Computed values

| formula | space group | system | functional | remark | result |
|---|---|---|---|---|---|
| lone W atom on a free-standing graphene membrane with a divacancy, 4 of its perimeter carbon atoms being replaced by N | - | - | r2SCAN+rVV10 | this method missed its lab check | binding energy at the most stable site, relative to the free atom (positive = bound) 7.61 eV; ETS (through-sheet penetration, free atom = 0) -7.20 eV; relative energy of the deepest site (zero: W atom in its bulk) 0.75 eV; ΔETS for passing through the sheet (ref. bulk W) 1.16 eV; energy at the most stable site relative to an adatom on the pristine sheet -7.02 eV; energy at the top of the pass-through path measured from the adatom state on the pristine monolayer -6.61 eV |
| copper | Fm-3m, #225 | substitutional F-F pair on Cu sites, supercell with 108 lattice sites | r2SCAN | this method missed its lab check on indium's pairs in Cu and Ag; the two sharing one site, which wasn't tried, may be lower | binding energy of the lowest-energy configuration found (positive = attractive) 0.592 eV |
| Ir single atom + V_S(top) in free-standing 1T-PtS2 monolayer | - | - | rev-vdW-DF2 on r2SCAN+rVV10 geometries | the same calculation in r2SCAN+rVV10 missed its lab check | binding energy at the most stable site, relative to the free atom (positive = bound) 5.37 eV; ETS (through-sheet penetration, free atom = 0) -3.32 eV; energy at the most stable site relative to an adatom on the pristine sheet -1.46 eV; energy at the top of the pass-through path measured from the adatom state on the pristine monolayer 0.59 eV |
| lone Zr atom on a free-standing graphene membrane with a divacancy, 4 of its perimeter carbon atoms being replaced by N | - | - | r2SCAN+rVV10 | this method missed its lab check | binding energy at the most stable site, relative to the free atom (positive = bound) 8.84 eV; ETS (through-sheet penetration, free atom = 0) -7.38 eV; relative energy of the deepest site (zero: Zr atom in its bulk) -2.88 eV; ΔETS for passing through the sheet (ref. bulk Zr) -1.43 eV; energy at the most stable site relative to an adatom on the pristine sheet -6.98 eV; energy at the top of the pass-through path measured from the adatom state on the pristine monolayer -5.52 eV |
| one N atom + pristine 1L-WS2 (1H phase, no substrate) | - | - | rev-vdW-DF2 on r2SCAN+rVV10 geometries | barely checked against measurements; a lower state that displaces an atom of the sheet isn't counted | binding energy at the most stable site (relative to the free atom, positive if bound) 1.50 eV; energy relative to ½ N2 (at its deepest site) 3.61 eV |
| one Ta atom on free-standing monolayer 1H-TaS2 with one Ta vacancy | - | - | RPBE on rev-vdW-DF2 geometries | the same calculation in r2SCAN+rVV10 missed its lab check | binding energy at the most stable site, relative to the free atom (positive = bound) 12.84 eV; energy at the most stable site relative to an adatom on the pristine sheet -6.46 eV |
| one Ru atom on free-standing graphene with a divacancy whose 4 rim atoms are each terminated by one H | - | - | HSE06+rVV10 on r2SCAN+rVV10 geometries | the same calculation in r2SCAN+rVV10 missed its lab check; a lower state that displaces an atom of the sheet isn't counted | binding energy at the most stable site, relative to the free atom (positive = bound) 2.89 eV; energy at the most stable site relative to an adatom on the pristine sheet -1.53 eV |
| one Cr atom on a free-standing trigonal-prismatic (1H) MoS2 monolayer missing one S atom from its upper face | - | - | RPBE on r2SCAN+rVV10 geometries | the same calculation in r2SCAN+rVV10 missed its lab check | binding energy at the most stable site, relative to the free atom (positive = bound) 2.32 eV; ETS (through-sheet penetration, free atom = 0) 1.10 eV; energy at the most stable site relative to an adatom on the pristine sheet -1.49 eV; energy at the top of the pass-through path measured from the adatom state on the pristine monolayer 1.93 eV |
| Mo | Im-3m | Al-C pair (Al on Mo's site and interstitial C), 108-site supercell, 1.90 Å apart, sharing 4 host neighbours, C beside 5 Mo | PBEsol on rescaled r2SCAN geometries | not checked against measurements; the interaction reaches far, so further shells and periodic images may matter | E_bind (> 0 attractive, < 0 repulsive) 0.405 eV |
| one Na adatom on free-standing 1L 1H-MoS2 with one substitutional Nb (Nb_Mo) | - | - | RPBE on r2SCAN+rVV10 geometries | the same calculation in r2SCAN+rVV10 missed its lab check | binding energy at the most stable site, relative to the free atom (positive = bound) 2.80 eV; ETS (through-sheet penetration, free atom = 0) 6.83 eV; energy at the most stable site relative to an adatom on the pristine sheet -1.93 eV; energy at the top of the pass-through path measured from the adatom state on the pristine monolayer 7.70 eV |
| Co single atom + V_S(top) in free-standing 1T-ZrS2 monolayer | - | - | HSE06+rVV10 on r2SCAN+rVV10 geometries | the same calculation in r2SCAN+rVV10 missed its lab check | binding energy at the most stable site, relative to the free atom (positive = bound) 3.32 eV; ETS (through-sheet penetration, free atom = 0) -1.54 eV; energy at the most stable site relative to an adatom on the pristine sheet -0.29 eV; energy at the top of the pass-through path measured from the adatom state on the pristine monolayer 1.50 eV |
| one Rh atom on free-standing monolayer 1H-WS2 with two S vacancies, one in each face and as close as they can be | - | - | r2SCAN+rVV10 | this method missed its lab check | binding energy at the most stable site, relative to the free atom (positive = bound) 4.58 eV; ETS (through-sheet penetration, free atom = 0) -1.34 eV; relative energy of the deepest site (zero: Rh atom in its bulk) 1.20 eV; ΔETS for passing through the sheet (ref. bulk Rh) 4.45 eV; energy at the most stable site relative to an adatom on the pristine sheet -1.91 eV; energy at the top of the pass-through path measured from the adatom state on the pristine monolayer 1.33 eV |